{"formula": "Pd₃As", "sg": "I4̄", "xc": "r²SCAN", "principal EFG component V_zz at the As site [×10²¹ V/m²]": -2.19, "As quadrupolar asymmetry parameter η_Q": 0.37, "As quadrupolar coupling constant C_Q (absolute value) [MHz]": 16.5, "position of the highest-frequency peak in the arsenic NQR spectrum [MHz]": 8.41}
{"formula": "Ba₄PtGa₄", "sg": "P4₂/nmc", "xc": "r²SCAN", "(ρλ)_max (worst transport axis) [×10⁻¹⁶ Ω m²]": 222}
{"formula": "La6Sn2Ge", "sg": "Amm2", "xc": "r²SCAN", "net spin magnetic moment including spin–orbit interaction [μB per formula unit]": 1.03}
{"formula": "ScIrZn", "sg": "Cmcm", "xc": "r²SCAN", "theoretical band gap [eV]": 0.00}
{"formula": "Y₂PTe", "sg": "R3̄m", "xc": "r²SCAN+rVV10", "ΔH_f [eV atom⁻¹]": -1.82}
{"formula": "CsNaCeCl₆", "sg": "P3̄1c", "xc": "r²SCAN+SOC", "bandgap (r2SCAN, SOC included) [eV]": 1.89}
{"formula": "Li₆Y(BO₃)₃", "sg": "P2₁/c", "xc": "r²SCAN", "C11 [GPa]": 158, "C12 [GPa]": 60.2, "C13 [GPa]": 48.4, "C22 [GPa]": 148, "C23 [GPa]": 56.0, "C33 [GPa]": 130}
{"formula": "KMoO₂F₃", "sg": "Imma", "xc": "r²SCAN", "Mo quadrupolar coupling constant C_Q (absolute value) [MHz]": 3.64, "position of the highest-frequency peak in the molybdenum NQR spectrum [MHz]": 1.04, "principal EFG component V_zz at the O site [×10²¹ V/m²]": 6.01, "O quadrupolar asymmetry parameter η_Q": 0.09, "O quadrupolar coupling constant C_Q (absolute value) [MHz]": 3.72, "position of the highest-frequency peak in the oxygen NQR spectrum [MHz]": 1.11}
{"formula": "C₁₂H₁₂F₁₂", "sg": "P1̄", "xc": "HSE", "theoretical minimum vertical gap between the valence and conduction bands [eV]": 8.17, "theoretical E_g^SOC [eV]": 8.08}
{"formula": "LiGaMo₂O₈", "sg": "P1̄", "xc": "r²SCAN", "C11 [GPa]": 157, "C12 [GPa]": 55.2, "C13 [GPa]": 36.6, "C22 [GPa]": 152, "C23 [GPa]": 51.4, "C33 [GPa]": 67.2}
{"formula": "In₅Ga₂Bi₅", "sg": "C2/m", "xc": "r²SCAN+rVV10", "ω_p [eV]": 5.19, "root-mean-square Fermi velocity [×10⁵ m/s]": 8.39, "ρλ [×10⁻¹⁶ Ω m²]": 16.5, "ħω_p,min [eV]": 3.43, "largest principal plasma frequency [eV]": 6.75, "ρ_0λ along the best axis [×10⁻¹⁶ Ω m²]": 11.0}
{"formula": "HfNb2C3", "sg": "Immm", "xc": "r²SCAN", "G [GPa]": 211, "E-modulus [GPa]": 510, "transverse contraction ratio": 0.21, "crystallographic density D_x [g/cm3]": 9.54, "bulk modulus B [GPa]": 291, "universal anisotropy factor A_U": 0.10}
{"formula": "Rb₂(OH)Br", "sg": "P2₁/m", "xc": "r²SCAN+rVV10", "Rb 4p electron count per atom (filled states)": 6.0, "barycentre of the filled part of the Rb 4p band referenced to the valence band edge E_v [eV]": -9.22, "O 2p electron count per atom (filled states)": 5.2, "barycentre of the filled part of the O 2p band referenced to the valence band edge E_v [eV]": -0.94, "H 1s electron count per atom (filled states)": 0.3, "barycentre of the filled part of the H 1s band referenced to the valence band edge E_v [eV]": -3.78}
{"formula": "TiAl₅", "sg": "P6₃22", "xc": "r²SCAN", "interband part of Im ε(ω) at a photon energy of 3 eV": 28, "interband part of Im ε(ω) at a photon energy of 5 eV": 7.6}
{"formula": "LaNb(PO₄)₂(SO₄)", "sg": "Cc", "xc": "r²SCAN+SOC", "SOC-induced valence-band spin splitting [meV]": 0.00, "magnitude of the conduction-band spin splitting [meV]": 0.00}
{"formula": "Nb₂Ru₅B₂Sb", "sg": "P4/mbm", "xc": "r²SCAN", "volume per atom [Å³/atom]": 13.3}
{"formula": "Cs₂NaCrO₄", "sg": "P2₁", "xc": "r²SCAN+U", "energy above the ground-state hull [meV/atom]": 0.0, "crystallographic density D_x [g/cm3]": 4.38}
{"formula": "MgAg₃Ga₇", "sg": "P3m1", "xc": "r²SCAN", "remark": "elastically unstable", "C11 [GPa]": 70.3, "C12 [GPa]": 73.9, "C13 [GPa]": 55.9, "C33 [GPa]": 112, "C44 [GPa]": 15.2, "C14 [GPa]": -2.4}
{"formula": "CsAgCl₃", "sg": "I4/mmm", "xc": "r²SCAN+rVV10", "volume-normalized absorption cross section of a small nanosphere in water (400–700 nm) [μm²/μm³]": 17, "volume-normalized absorption cross section of a small nanosphere in water (700–1350 nm) [μm²/μm³]": 34}
{"formula": "UPu₆O₁₂", "sg": "R3̄", "xc": "r²SCAN+U", "theoretical band gap of the insulating spin channel [eV]": 4.53}
{"formula": "RhIrPt₂", "sg": "I4̄m2", "xc": "r²SCAN", "ω_p [eV]": 7.05, "root-mean-square Fermi velocity [×10⁵ m/s]": 4.79, "ρλ [×10⁻¹⁶ Ω m²]": 5.22, "ħω_p,min [eV]": 5.50, "largest principal plasma frequency [eV]": 7.70, "ρ_0λ along the best axis [×10⁻¹⁶ Ω m²]": 4.54}
{"formula": "LaCoRu", "sg": "Imma", "xc": "r²SCAN", "(ρλ)_max (worst transport axis) [×10⁻¹⁶ Ω m²]": 22.7, "transport spin polarisation [%]": -23}
{"formula": "La₂AuAl", "sg": "P4/mmm", "xc": "r²SCAN", "La 5d electron count per atom (filled states)": 2.2, "band center ε_5d − E_F of occupied La states [eV]": -2.11, "La 4f electron count per atom (filled states)": 0.2, "band center ε_4f − E_F of occupied La states [eV]": -1.52, "Au 5d electron count per atom (filled states)": 9.6, "band center ε_5d − E_F of occupied Au states [eV]": -4.84}
{"formula": "Ce₄NpS₁₀", "sg": "I4/m", "xc": "r²SCAN", "energy above the ground-state hull [meV/atom]": 46, "cohesive energy (E_coh) [eV atom⁻¹]": 5.31, "crystallographic density D_x [g/cm3]": 5.30, "energy of formation including the spin-orbit interaction [eV atom⁻¹]": -1.991}
{"formula": "NdCoH₆", "sg": "R3̄m", "xc": "r²SCAN", "H quadrupolar coupling constant C_Q (absolute value) [MHz]": 0.075, "position of the highest-frequency peak in the hydrogen NQR spectrum [MHz]": 0.063}
{"formula": "Ba2Zn3In", "sg": "Fmmm", "xc": "r²SCAN", "average volume of barium atoms by Bader partitioning [Å³]": 30.4, "average volume of zinc atoms by Bader partitioning [Å³]": 28.0, "average volume of indium atoms by Bader partitioning [Å³]": 37.7}
{"formula": "Ba₃In₂Si₂", "sg": "Immm", "xc": "r²SCAN", "interband part of Im ε(ω) at a photon energy of 0.5 eV": 7.8, "interband part of Im ε(ω) at a photon energy of 0.75 eV": 8.1, "interband part of Im ε(ω) at a photon energy of 1 eV": 11, "interband part of Im ε(ω) at a photon energy of 1.25 eV": 11, "interband part of Im ε(ω) at a photon energy of 1.5 eV": 11, "interband part of Im ε(ω) at a photon energy of 2 eV": 13}
{"formula": "CoNi", "sg": "R3̄m", "xc": "r²SCAN", "bare Drude plasma energy [eV]": 7.06, "smallest eigenvalue of the unscreened plasma frequency tensor [eV]": 6.58, "lowest plasmon energy ħω_pl [eV]": 11.82, "−ε_1/ε_2 at 633 nm": 0.55, "solar-weighted absorptance of an optically thick sample [%]": 27, "visible light transmission (VLT) through a 10 nm film [%]": 19}
{"formula": "Sr3Ce(CO3)3(PO4)", "sg": "R3m", "xc": "r²SCAN+U shifted to the HSE06 gap", "ordinary index n_o at 589 nm (E ⊥ c)": 1.67, "c-axis refractive index at 589 nm": 1.58, "expt.": "refractive index = 1.708 (daqingshanite-(Ce), trigonal, single crystal, at 589 nm, in the basal plane), refractive index = 1.609 (daqingshanite-(Ce), trigonal, single crystal, at 589 nm, along c)"}
{"formula": "Ti(PO₄)F", "sg": "C2/c", "xc": "r²SCAN", "effective mass m_n* for electrons 6° away from the c axis [m_0]": 1.9, "electron mass in a direction 6° away from the perpendicular to the b–c plane [m_0]": 2.2, "electron mass parallel to the b-axis [m_0]": 12}
{"formula": "Tb₄IrIn", "sg": "F4̄3m", "xc": "r²SCAN", "ε′(633 nm)": 4.1, "absorptive part ε_2 of the complex permittivity for 633 nm light": 15}
{"formula": "orthorhombic InVO₄", "xc": "r²SCAN", "In 5s electron count per atom (filled states)": 0.5, "barycentre of the filled part of the In 5s band referenced to the valence band edge E_v [eV]": -4.91, "In 5p electron count per atom (filled states)": 0.6, "barycentre of the filled part of the In 5p band referenced to the valence band edge E_v [eV]": -3.25, "V 3d electron count per atom (filled states)": 2.9, "barycentre of the filled part of the V 3d band referenced to the valence band edge E_v [eV]": -2.85}